Computed values

Task: estimate the PBEsol + defect scattering theory result for WSi2 [I4/mmm] (remark: not checked against measurements; this defect holds the excess only below a site fraction of about 2e-05 at 400 °C; only the initial slope, as a whole at.% may add far less; may not be converged with the cell's size).
Answer: ρ_0 per at.% excess W (dilute limit, Si vacancies) 348 micro-ohm cm